r²SCAN run on PtZnSb (F4̄3m), (331) surface plane finished: surface energy = 0.84 J/m^2
r²SCAN run on eta-Mn₃N₂ (I4/mmm), (112) surface plane finished: surface energy = 1.54 J/m^2